According to r²SCAN, BaCu₂As₄ [Fddd] has an unscreened plasma frequency of 2.13 eV, a root-mean-square Fermi velocity of 3.92 ×10⁵ m/s, a resistivity–mean free path product (ρλ) of 45.4 ×10⁻¹⁶ Ω m², a minimum plasma energy ħω_p of 2.06 eV, a largest intraband plasma frequency of 2.19 eV and a ρλ product along the best axis of 42.6 ×10⁻¹⁶ Ω m².
At the r²SCAN level, La₂Ni₂Ga [Immm] shows an average QTAIM atomic volume of La of 22.6 Å3, an average QTAIM atomic volume of Ni of 18.0 Å3 and an average QTAIM atomic volume of Ga of 21.2 Å3.
According to r²SCAN, Mg₂ZrIn₄Sn [I4/mmm] has a wavelength at the reflectance minimum of 740 nm and a reflectance at the dip minimum of 68 %.
According to r²SCAN, TiCoIrSi [F4̄3m] has an atomic volume of 13.1 Å³/atom.
At the r²SCAN level, Ca₂NiAl₄Sn₂ [I4/mmm] shows an electric field gradient (EFG) Vzz at tin nuclei of 2.18 ×10²¹ V/m² and a Sn quadrupolar asymmetry parameter ηQ of 0.00.
According to r2SCAN+rVV10, C22H24CuN4O4 [P-1] has an occupation n_2p per C atom of 2.7, an occupied C 2p band center relative to the valence band maximum of -5.23 eV, an occupation n_2p per O atom of 4.7 and an occupied O 2p band center relative to the valence band maximum of -3.70 eV.
According to r2SCAN+rVV10, AgRh₄Te₈ [F4̄3m] has an unscreened plasma frequency of 2.47 eV, a root-mean-square Fermi velocity of 3.21 ×10⁵ m/s and a resistivity–mean free path product (ρλ) of 29.3 ×10⁻¹⁶ Ω m².
At the r2SCAN+rVV10 level, Rb₅LiO₂Se [P4/mmm] shows an average QTAIM atomic volume of Rb of 28.8 Å3, an average QTAIM atomic volume of Li of 4.5 Å3, an average QTAIM atomic volume of O of 26.6 Å3 and an average QTAIM atomic volume of Se of 49.5 Å3.
According to r2SCAN+rVV10 shifted to the HSE06 gap, Rb₂VSeS₂ [C2/m] has a calculated absorption onset energy minus bandgap of 0.18 eV, a direct absorption edge (α = 10 μm⁻¹) of 3.33 eV, a direct absorption coefficient at 589 nm of 0.00 per μm and a theoretical maximum power conversion efficiency of a 0.5 μm thick solar cell from direct absorption of 13.4 %.
At the r2SCAN+U level, cubic Mn-I boracite (Mn₃B₇O₁₃I) shows a conduction-band effective mass of 13.00 m_0.
At the r2SCAN+rVV10 shifted to the HSE06 gap level, AuTeCl7 [P-1] shows a 589 nm refractive index along an indicatrix axis inclined at 11° to b of 2.00, a refractive index (589 nm, nearly ⊥ ab plane) of 2.19 and a n(589 nm) at 10° from the a axis of 2.40.
At the r2SCAN+rVV10 level, ScTeS [Cmcm] shows an energy width ΔE of the hyperbolic window of 0.88 eV and a mean interband ε″ (800–2500 nm) of 2.6.